Computed values

Compound & Symmetry & Case & Method & Result & lab value \\
\hline
Hf$_2$N$_2$O & P1 & interstitial sulfur & the study of a defect (r²SCAN, against HSE06's band edges) & defect's formation energy in mid-gap, under the growth that favours it 5.12 eV; interstitial's formation energy in mid-gap, from its element 3.22 eV & - \\
HfS$_2$SeTl$_2$ & P2$_1$/m & - & r²SCAN+rVV10 & volume 25.9 Å³ per atom & - \\
Cd$_2$O$_7$Ta$_2$ & Fd$\bar{3}$m & - & G0W0@r²SCAN & calculated band gap by G0W0 3.84 eV & band gap 3.35 eV \\
(10$\bar{1}$)-oriented GeNbTe$_6$ surface & C2/m & - & r²SCAN+D4 & work function 4.18 eV & - \\
Ag$_7$Al$_8$AuO$_{16}$ & P$\bar{6}$m2 & - & hybrid DFT (HSE06) & volume 11.1 Å³ per atom & - \\
Ag$_3$AsSe$_4$ & Pmn2$_1$ & - & DD-RSH-CAM with spin-orbit coupling & calculated band gap 1.09 eV & - \\
(10$\bar{1}$0)-oriented Si$_3$Th$_2$ surface & P6/mmm & - & DFT (r2SCAN) & adsorption energy of whole H2 in r2SCAN -0.15 eV & - \\
Er$_4$In$_3$Zn & P4/mmm & - & r²SCAN+rVV10 & formation energy -0.56 eV per atom & - \\
Pb2Lu2O7 & Fd-3m & - & DFT (r2SCAN) & bulk modulus 164 GPa & - \\
Mn5Ge & Amm2 & - & DFT (r2SCAN) & magnetic moment 0.00 μB per atom & - \\
(331)-oriented AlCu$_2$Sc surface & Fm$\bar{3}$m & - & DFT (r2SCAN) & surface energy 1.66 J/m² & - \\
AgAs$_2$In$_3$S$_2$ & P$\bar{4}$m2 & - & HSE06+D3 & volume 25.5 Å³ per atom & - \\